SnVS4, freestanding sheet, strained -1% along both in-plane axes by r²SCAN → work function 6.17 eV
HgCdSeTe (space group R3m) by PBE+D3 → calculated band gap 0.00 eV
marcasite-type osmium diphosphide (space group Pnnm), +1.6% [010] uniaxial strain, lateral dimensions fixed by r²SCAN (remark: without LO-TO splitting) → highest zone-center phonon frequency 522 cm-1
beta-SnAg8Se6, under +3.6% shear between [010] and [001] by PBE → energy relative to the unstrained cell 0.788 meV/atom, shear stress 0.319 GPa
hexagonal La2O2S (space group P-3m1), +1.2% biaxial strain in the (10-10) plane by PBE → calculated band gap 3.01 eV
Ti2CN (space group Pmm2), +2.4% biaxial strain parallel to (100) by PET-OMat-S (machine-learned potential) → energy relative to the unstrained cell 15.81 meV/atom, mean in-plane stress, positive in tension 9.494 GPa
Ag3Ru7 (space group P-6m2), keeping the Ru7Rh3 lattice by r²SCAN → density of states within about 0.2 eV of the Fermi level 0.629 states/eV per atom
BiInPBr, freestanding sheet by PBE → calculated band gap 0.00 eV
AlIn2As2Sb (space group P3m1) by r²SCAN → lowest optical phonon at the zone centre (negative if imaginary) 37.22 cm⁻¹
AlGaY2O6 (space group R3) by MACE-MPA-0 (machine-learned potential) → elastic constant C44 65.31 GPa, Poisson's ratio (Hill average) 0.332, longitudinal speed of sound in a polycrystal 6.932 km/s, transverse speed of sound in a polycrystal 3.480 km/s, elastic Debye temperature 508.2 K
GeSiO4 (space group Cmmm), -1% biaxial strain parallel to (001) by PBEsol → longest distance from Si to its first shell of neighbours 1.802 Å, strain normal to the (001) plane 0.604 %
Fe4Eu2P3As (space group Amm2) by PBE+U → lattice constant a 5.440 Å, lattice constant b 5.438 Å, lattice constant c 11.13 Å